First-principles data

| Crystal | Space group | Case | Theory | DOS near E_F (about ±0.4 eV) [states/eV per atom] |
|---|---|---|---|---|
| TiPtS2Se2 | P-3m1 | P substituting for S, 1 in 8 | MS2 | 0.229 |
| A15 Nb₃Ir | - | - | TPSS | 0.754 |
| Sr₃Zn₄Sb₄ (strontium zinc antimonide) | C2/m, No. 12 | neutral antimony vacancy (6-fold site), periodic cell with 33 atoms | r²SCAN | 0.213 |
| WTaSe₃Te | P3m1, No. 156 | neutral interstitial tellurium, periodic cell with 24 atoms | vdW-DF-cx | 0.288 |